Simulation summary

crystal  system  theory  remark  result
gas-phase conversion of Nb(CH₃O)₂Cl₃ to Nb(CH₃O)₃Cl₂ via protonolysis by CH₃OH with release of HCl  -  r2SCAN-D4//ωB97X-D3(BJ)  the same calculation in ωB97M-V missed its lab check on transition metals' reaction enthalpies  enthalpy change of the reaction at 298 K -6.8 kJ/mol
gas-phase protolysis Si(CH3)4 + CH3C(O)OH → Si(CH3)3(OC(CH3)(O)) + CH4  -  PBE0-D3(BJ)//ωB97X-D3(BJ)  -  enthalpy change of the reaction at 298 K -100.6 kJ/mol
GeH₂Cl₂ + BH₃ → GeH₃Cl + BH₂Cl (gas-phase ligand exchange)  -  PW6B95-D3(BJ)//ωB97X-D3(BJ)  not checked against measurements  enthalpy change of the reaction at 298 K -31.5 kJ/mol
gas-phase oxidative addition NbHCp2 + SiH2Cl2 → NbH2(SiHCl2)Cp2  -  PW6B95-D3(BJ)//ωB97X-D3(BJ)  the same calculation in ωB97M-V missed its lab check on transition metals' reaction enthalpies  enthalpy change of the reaction at 298 K -176.5 kJ/mol
gas-phase abstraction pathway from Al(C₂H₅)₃ + NH₂ to Al(C₂H₄)(C₂H₅)₂ + NH₃  -  PW6B95-D3(BJ)//ωB97X-D3(BJ)  -  enthalpy change of the reaction at 298 K -96.1 kJ/mol
gas-phase abstraction from the tantalum complex Ta(N(CH₃)₂)5 by H, yielding Ta(CH₃NCH₂)(N(CH₃)₂)4 and H₂  -  PW6B95-D3(BJ)//ωB97X-D3(BJ)  the same calculation in ωB97M-V missed its lab check on transition metals' reaction enthalpies  enthalpy change of the reaction at 298 K -74.9 kJ/mol
gas-phase reaction between HfI₄ and GeH₂ yielding the insertion product Hf(GeH₂I)I₃  -  PW6B95-D3(BJ)//ωB97X-D3(BJ)  the same calculation in ωB97M-V missed its lab check on transition metals' reaction enthalpies; the bond is only partly broken in the product  enthalpy change of the reaction at 298 K -122.4 kJ/mol
gas-phase reaction between InF₃ and SiF₂ yielding the insertion product In(SiF₃)F₂  -  PW6B95-D3(BJ)//ωB97X-D3(BJ)  -  enthalpy change of the reaction at 298 K -278.5 kJ/mol
gas-phase conversion of Sc(CH₃O)₂Br to Sc(CH₃O)₃ via protonolysis by CH₃OH with release of HBr  -  ωB97M-V//ωB97X-D3(BJ)  this method missed its lab check on transition metals' reaction enthalpies  enthalpy change of the reaction at 298 K 48.5 kJ/mol; reaction free energy ΔG at 100 °C and 1 bar 50.9 kJ/mol; reaction free energy ΔG at 200 °C and 1 bar 52.0 kJ/mol; reaction free energy ΔG at 300 °C and 1 bar 53.1 kJ/mol; reaction free energy ΔG at 400 °C and 1 bar 54.2 kJ/mol
the gas-phase protolysis IrH3F3 + H2 → IrH4F2 + HF  -  CCSD(T)//ωB97X-D3(BJ)  the same calculation in ωB97M-V missed its lab check on transition metals' reaction enthalpies; a species has a lower, rearranged form; strong spin-orbit coupling is left out; a species is a high-lying quartet, not what would really form  enthalpy change of the reaction at 298 K -29.6 kJ/mol
the gas-phase reaction IrCl3 → IrCl2 + Cl  -  ωB97M(2)//PBE0-D3(BJ)  not checked against measurements; spin-orbit coupling is treated only roughly  reaction enthalpy ΔrH at T = 298 K 246.0 kJ/mol
gas-phase ligand exchange Sc(MeCp)3 + Al(CH3)3 → Sc(MeCp)2(CH3) + Al(MeCp)(CH3)2  -  PW6B95-D3(BJ)//ωB97X-D3(BJ)  not checked against measurements  enthalpy change of the reaction at 298 K 56.0 kJ/mol
gas-phase abstraction Ru(C2H5)Cp(CO)2 + Br → Ru(CH3CH)Cp(CO)2 + HBr  -  ωB97M-V//ωB97X-D3(BJ)  this method missed its lab check on transition metals' reaction enthalpies  enthalpy change of the reaction at 298 K 45.8 kJ/mol; reaction free energy ΔG at 100 °C and 1 bar 32.0 kJ/mol; reaction free energy ΔG at 200 °C and 1 bar 28.2 kJ/mol; reaction free energy ΔG at 300 °C and 1 bar 24.4 kJ/mol; reaction free energy ΔG at 400 °C and 1 bar 20.6 kJ/mol
gas-phase abstraction Cu(P(CH3)3)Cp + H → Cu(P(CH2)(CH3)2)Cp + H2  -  r2SCAN-D4//ωB97X-D3(BJ)  the same calculation in ωB97M-V missed its lab check on transition metals' reaction enthalpies  enthalpy change of the reaction at 298 K -33.1 kJ/mol
the gas-phase ligand exchange TaH(CH3)3Cl + AlH3 → TaH2(CH3)3 + AlH2Cl  -  ωB97M-V//ωB97X-D3(BJ)  not checked against measurements  enthalpy change of the reaction at 298 K 13.7 kJ/mol; reaction free energy ΔG at 100 °C and 1 bar 2.5 kJ/mol; reaction free energy ΔG at 200 °C and 1 bar -0.4 kJ/mol; reaction free energy ΔG at 300 °C and 1 bar -3.3 kJ/mol; reaction free energy ΔG at 400 °C and 1 bar -6.2 kJ/mol
gas-phase conversion of Ti(OH)₂Br₂ to Ti(OH)₃Br via protonolysis by H₂O with release of HBr  -  ωB97M-V//ωB97X-D3(BJ)  this method missed its lab check on transition metals' reaction enthalpies  enthalpy change of the reaction at 298 K 15.4 kJ/mol; reaction free energy ΔG at 100 °C and 1 bar 13.8 kJ/mol; reaction free energy ΔG at 200 °C and 1 bar 12.9 kJ/mol; reaction free energy ΔG at 300 °C and 1 bar 11.8 kJ/mol; reaction free energy ΔG at 400 °C and 1 bar 10.4 kJ/mol
the gas-phase reaction MoCl5 + SiH3OH → Mo(OSiH3)Cl4 + HCl  second reactant: a molecular model of a lone silanol, in its smallest model; surface modeled: silica  PW6B95-D3(BJ)//ωB97X-D3(BJ)  not checked against measurements  enthalpy change of the reaction at 298 K -33.8 kJ/mol
gas-phase ligand exchange NbH3Cp2 + AlCl3 → NbH3CpCl + AlCpCl2  -  r2SCAN-D4//ωB97X-D3(BJ)  not checked against measurements  enthalpy change of the reaction at 298 K 123.5 kJ/mol
gas-phase conversion of Ga(CH₃O)F₂ to Ga(CH₃O)₂F via protonolysis by CH₃OH with release of HF  -  PBE0-D3(BJ)//ωB97X-D3(BJ)  -  enthalpy change of the reaction at 298 K 23.2 kJ/mol
gas-phase ligand exchange ZnCl2 + Al(N(CH3)2)3 → Zn(N(CH3)2)Cl + Al(N(CH3)2)2Cl  -  r2SCAN-D4//ωB97X-D3(BJ)  not checked against measurements  enthalpy change of the reaction at 298 K 28.5 kJ/mol
gas-phase ligand exchange NiH(tmeda)Cl + SiH4 → NiH2(tmeda) + SiH3Cl  tmeda: tetramethylethylenediamine  PBE0-D3(BJ)//ωB97X-D3(BJ)  not checked against measurements; a ground state's spin is unsure  enthalpy change of the reaction at 298 K 66.2 kJ/mol
gas-phase reaction between SiH₂Cl₂ and GeH₂ yielding the insertion product GeH₃SiHCl₂  -  PW6B95-D3(BJ)//ωB97X-D3(BJ)  -  enthalpy change of the reaction at 298 K -170.7 kJ/mol
gas-phase protonolysis Al(CH₃CH(CH₃)O)(CH₃)₂ + PH₃ → Al(CH₃)₂(PH₂) + CH₃CH(CH₃)OH  -  r2SCAN-D4//ωB97X-D3(BJ)  -  enthalpy change of the reaction at 298 K 95.7 kJ/mol
the gas-phase abstraction Si(CH3)3(N(CH3)2) + O → Si(CH2)(CH3)2(N(CH3)2) + OH  -  CCSD(T)//ωB97X-D3(BJ)  -  enthalpy change of the reaction at 298 K -3.9 kJ/mol